formula & case & method & electron affinity [eV] \\
\hline
CdCl2 & two-dimensional (2D) nanosheet, bilayer, one layer rotated by 180°, Cl directly above Cd & HSE06@PBE & 3.8 \\